Simulation summary

rev-vdW-DF2 predicts that trigonal GeBi3SbTe7 (P3m1) has a mean atomic volume of 32.9 A^3/atom.